DFT results

PBEsol gives neptunium disilicide [C2/c, No. 15] ((001)-plane biaxial strain: +4.5%) a V/N of 18.6 Å³ per atom.
HSE12s gives Co5Al6 [Immm] (+1.6% uniaxial strain along [100]) a V/N of 12.0 Å³ per atom.